{"compound": "oxygen vacancy (V_O) in low-density amorphous InGaZnO4 (ρ = 5.53 g/cm³)", "method": "HSE06", "remark": "a learned potential made the glass; not checked against measurements", "standard deviation across samples of the long-range diffusion barrier starting from the lowest-energy site, charge +2 [eV]": 0.19}
{"compound": "α-quartz SiO2(10-10) with 7.6 vicinal silanols per nm²", "system": "surface O atom (bonded to H and Si; accepting an H bond from O, donating an H bond to O; 0.3 Å below the surface's top heavy atom; one of 5 alike)", "method": "HSE06 ΔSCF on r2SCAN+rVV10 geometries", "remark": "its lab check passed, but had no case like this", "O 1s core-electron binding energy (CEBE) relative to vacuum after calibration to a single measured line [eV]": 538.89, "ΔEB(O 1s) relative to the substrate line [eV]": 0.80}